monoclinic hafnium oxide (P2₁/c), bromine substitutional on oxygen (BrO), charge 0, spin 1/2, on the O site with 3 Hf at a mean 2.08 Å, about C1 symmetry, nucleus: Hf with 6 O at 2.08 to 2.24 Å and 1 Br at 2.49 Å, with the most spin
functional: hybrid DFT (HSE06)
spin-up minus spin-down electron count in the atom's Voronoi cell: 0.361 electrons
local s-channel spin population (PAW-sphere projection): 0.002 electrons
integrated p spin density inside the atomic PAW sphere: 0.003 electrons
d-projected spin magnetization within the atom's PAW sphere: 0.326 electrons

Q³ α-cristobalite SiO₂(101) surface (4.9 SiOH nm⁻²), band of the bend of CH bonded to two C and Hf (mixed with the C-C stretch of CH bonded to two C and Hf; the 3rd highest in wavenumber of 5 such; 2 modes per cell) at the reacting site before the step O-Hf(C5H5)(OH)2* + H2O → O-Hf(OH)3* + CpH (earlier: HfCp(NMe2)3 binds at O-H and loses NMe2 as HNMe2, then H2O replaces the grafted group's NMe2 with OH, releasing HNMe2 (twice)), lateral cell size 1.6 nm²
functional: DFT (PBEsol)
remark: not checked against measurements; rough, from few k-points
in-plane IR intensity per cell (x + y): 28 km/mol

hydroxylated α-Al2O3(0001), with 15.3 bridging OH per nm², Sn atom (bonded to 2 Cl, and to O of the surface) of intact adsorbed SnCl2, coverage 0.73 per nm²
functional: HSE06 ΔSCF on r²SCAN+rVV10 geometries
remark: its lab check passed, but had no case like this; its calibration, in a metal, may not carry over
Sn 3d5/2 binding energy (referenced to the vacuum level of the adsorbate-free surface, calibrated to one measured line): 490.99 eV

reaction MoHCp(CO)3* → MoH(cyclo[CCHCHCHCH])(CO)3* + H* on Mo(110) precovered with 9.1 CO per nm², simulation cell of 1.75 nm² in the surface plane
functional: RPBE//rev-vdW-DF2
remark: the barrier may be too high, as the path starts above the reactants' lowest state; a lower path, on which other bonds change too, may exist; it binds differently on the clean surface
TS energy shift, covered minus clean surface, gas-referenced: 3.47 eV

monoclinic ZrO2 (P21/c), C on O's site next to La on Zr's site, charge 0, spin 1/2, on the O site with 4 Zr at a mean 2.21 Å, about C1 symmetry, nucleus: O with 4 Zr at 2.13 to 2.39 Å, 2.63 Å from the atom with the most spin
functional: PBEsol on HSE06 geometries
¹⁷O isotropic hyperfine coupling constant: -8.60 MHz
anisotropic part b of the ¹⁷O hyperfine interaction (A∥ = a_iso + 2b): -4.11 MHz
CQ(¹⁷O): -1.25 MHz
spin-up minus spin-down electron count in the atom's Voronoi cell: 0.028 electrons